Calculated properties

1. TiMnFe4 in F-43m: PBEsol+DMFT maximum dynamically screened moment of a d shell in the paramagnetic state 3.305 μB, max. instantaneous d moment 3.527 μB
2. Y3Si2C2 in I4/mmm: DFT-r2SCAN lowest Γ-point phonon frequency excluding acoustic modes (imaginary reported as negative) 61.86 cm-1